Calculated properties

| Formula | Symmetry | System | Method | Mean lattice thermal conductivity in grains of 50 nm at 300 K by the Boltzmann equation in a learned potential [W/(m K)] |
|---|---|---|---|---|
| Cu2 P2 Th1 | P-3m1, no. 164 | temperature: 300, grain: 50 | Boltzmann equation in PET-MAD, on a structure that the potential relaxed and DFT didn't | 3.77 |
| O4 Rh1 V1 | Cmcm, no. 63 | temperature: 300, grain: 50 | Boltzmann equation in PET-MAD, on a structure that the potential relaxed and DFT didn't | 10.27 |
| O7 Pb2 Y2 | Fd-3m, no. 227 | temperature: 300, grain: 50 | Boltzmann equation in PET-MAD, on a structure that the potential relaxed and DFT didn't | 2.49 |
| As5 In7 S3 | R3m, no. 160 | temperature: 300, grain: 50 | Boltzmann equation in PET-MAD, on a structure that the potential relaxed and DFT didn't | 2.47 |
| NiPtO3 | R-3 | temperature: 300, grain: 50 | Boltzmann equation in PET-OMat, on a structure that the potential relaxed and DFT didn't | 7.64 |
| delafossite CuInO2 | - | temperature: 300, grain: 50 | Boltzmann equation in PET-OMat, on a structure that the potential relaxed and DFT didn't | 8.16 |
| Be2 P2 Yb1 | P-3m1, no. 164 | temperature: 300, grain: 50 | Boltzmann equation in PET-OMat, on a structure that the potential relaxed and DFT didn't | 6.75 |
| Cu6ThO8 | Fm-3m | temperature: 300, grain: 50 | Boltzmann equation in PET-MAD, on a structure that the potential relaxed and DFT didn't | 4.61 |
| B1 O3 V1 | R-3c, no. 167 | temperature: 300, grain: 50 | Boltzmann equation in PET-OMat, on a structure that the potential relaxed and DFT didn't | 16.47 |
| Bi1 O2 | C2/c, no. 15 | temperature: 300, grain: 50 | Boltzmann equation in PET-MAD, on a structure that the potential relaxed and DFT didn't | 2.88 |